Simulation summary

LDA predicts that Ca2Ag4Zn3Ga [#115] (remark: doubtful) has a mean density of states in a window of roughly ±0.2 eV centred on EF of 0.413 states/eV per atom.

HSE06+D3(BJ) gives Ti2Pt2S6TeSe [#1] a calculated min. direct gap of 1.141 eV.

PBEsol gives RbSeO2F [P21/m] a heat of formation of -1.58 eV/atom.

HSE06 predicts that Ag2Nb2SeS5 [#8] (at p = 3 GPa) has a calculated energy band gap of 0.00 eV.